Computed values

formula, space group, case, method, remark, result
polar orthorhombic hafnia, "Pca21, orthorhombic", "scandium dopant on a hafnium site paired with a nitrogen dopant on an oxygen site, charge +3, spin 1/2, on the O site with 3 Hf at a mean 2.10 Å, about C1 symmetry, nucleus: N with 2 O at 1.34 to 1.35 Å, 1 Sc at 2.29 Å and 1 Hf at 2.30 Å, part of the defect and with the most spin", HSE06, the electron may be partly the host's own, net p-electron spin within the atom's projector augmented-wave sphere 0.411 electrons
monoclinic ZrO2, P21/c, "Ca on Zr's site next to a vacancy of O, charge +1, spin 1/2, on the O site with 3 Zr at a mean 2.09 Å, about C1 symmetry, nucleus: O with 3 Zr at 2.05 to 2.22 Å, 2.53 Å from the atom with the most spin", PBEsol on HSE06 geometries, this charge is never the stable one, "isotropic ¹⁷O hyperfine constant A_iso -12.3 MHz; axial component of the ¹⁷O hyperfine tensor, (A∥ − A_iso)/2 -21.4 MHz; ¹⁷O nuclear quadrupole coupling e²Qq/h -2.28 MHz; local spin population from Voronoi analysis 0.138 electrons"